Q: What does r2SCAN ΔSCF on r2SCAN+rVV10 geometries give for a surface Ge atom (bonded to 3 Ge, and to Ti of the adsorbate; 0.4 Å below the adsorbate-free surface's top heavy atom) beside the adsorbed product of the step TiCl4 → TiCl3* + Cl* on bare Ge(100), with buckled dimers (p(2×2)) (coverage 0.78 per nm²) (remark: its lab check passed, but had no case like this; a 3p hole stands in for the 3d one; the product may have lower forms)?
A: The Ge 3d5/2 core ionization energy (relative to the vacuum level of the surface with no adsorbate, calibrated using one experimental peak) is 33.59 eV, the Ge 3d5/2 BE shift from the substrate signal is -0.21 eV, the Ge 3d5/2 BE shift from the substrate line (initial-state part only) is -0.13 eV and the screening component of the substrate-referenced germanium 3d5/2 binding-energy shift is -0.08 eV.